Simulation summary

When the reaction MoCp2H2 → MoH(C5H5)2* + H* (MoCp2H2 = bis(cyclopentadienyl)dihydridomolybdenum) at a full inhibitor layer of acetylacetone (enol) (bound by Hacac → C5H7O2* + ½ H2; 2.7 per nm²), less one molecule per cell, on clean (110) surface of tungsten (10 Pa gas pressure, 1.48 nm² cell) is calculated with transition-state theory on rev-vdW-DF2//r2SCAN+rVV10 (remark: not checked against measurements; an unconfirmed saddle; assumes that the H is carried off; with estimated vibrations), the log10 of the net rate per site in s⁻¹ at 150 °C, ignoring competing reactions is 4.2, the log10 of the net rate per site in s⁻¹ at 250 °C, ignoring competing reactions is 4.2 and the log10 of the net rate per site in s⁻¹ at 350 °C, ignoring competing reactions is 4.1.

We ran transition-state theory on optB88-vdW//r2SCAN+rVV10 on the reaction CoCp2 → C10H9Co* + H* (by C-H scission; CoCp2 = bis(cyclopentadienyl)cobalt) at a full inhibitor layer of aniline (bound by aniline → C6H6N* + ½ H2; 5.4 per nm²), less one molecule per cell, on bare Cu(111) (1.48 nm² cell, gas at 10 Pa) (remark: not checked against measurements; a higher saddle may lie on the way; an unconfirmed saddle; assumes that the H is carried off; with estimated vibrations) and found that its log10 of the net rate per site in s⁻¹ at 150 °C, ignoring competing reactions is -33.0, its log10 of the net rate per site in s⁻¹ at 250 °C, ignoring competing reactions is -26.9 and its log10 of the net rate per site in s⁻¹ at 350 °C, ignoring competing reactions is -22.8.

When the reaction O-[C4H12NSi]* + Hf(NMe2)4 → O-Hf(NMe2)3* + [C4H12NSi]NMe2 (Hf(NMe2)4 = tetrakis(dimethylamido)hafnium) at a full inhibitor layer of bis(dimethylamino)dimethylsilane (bound by SiMe2(NMe2)2 + H* → SiC4H12N* + C2H7N; 1.8 per nm²), less one molecule per cell, on amorphous Al2O3 with 7.2 OH/nm² (10 Pa gas pressure, 1.11 nm² cell) is calculated with transition-state theory on r2SCAN+rVV10 (remark: not checked against measurements; crowded by its periodic images; from a constrained structure, not a true saddle; one patch of a glass that a learned potential made; the slab has a lower form; with estimated vibrations), the log10 of the net rate per site in s⁻¹ at 150 °C, ignoring competing reactions is -6.7, the log10 of the net rate per site in s⁻¹ at 250 °C, ignoring competing reactions is -6.5 and the log10 of the net rate per site in s⁻¹ at 350 °C, ignoring competing reactions is -6.3.

When the reaction Ru(EtCp)2 → C14H17Ru* + H* (by C-H scission, on the surface's metal atoms; Ru(EtCp)2 = bis(ethylcyclopentadienyl)ruthenium) at a full inhibitor layer of thiophene (bound by thiophene → C4H3S* + ½ H2; 3.9 per nm²), less one molecule per cell, on TiN(100) (clean surface) (10 Pa gas pressure, 1.78 nm² cell) is calculated with transition-state theory on rev-vdW-DF2//r2SCAN+rVV10 (remark: not checked against measurements; assumes that the H is carried off; from a constrained structure, not a true saddle; other bonds change too; with estimated vibrations), the log10 of the net rate per site in s⁻¹ at 150 °C, ignoring competing reactions is -4.9, the log10 of the net rate per site in s⁻¹ at 250 °C, ignoring competing reactions is -4.1 and the log10 of the net rate per site in s⁻¹ at 350 °C, ignoring competing reactions is -3.6.